Ca6BiAsN2 (Fm-3m) / r2SCAN, of the electrons alone, at long wavelengths / refractive index (RI): 2.941 / birefringence: 0.000